DFT results

Q: What does DD-PBE0 on HSE06 geometries give for the Mn_Ga–V_N pair in α-GaN (charge -1, spin 2, about C1 symmetry, nucleus: Ga with 4 N at 1.92 to 1.96 Å, 5.36 Å from the atom with the most spin) (remark: may be spin-contaminated)?
A: The ⁶⁹Ga nuclear quadrupole coupling eQV_zz/h is -5.86 MHz and the atomic spin population (Voronoi partitioning) is -0.006 electrons.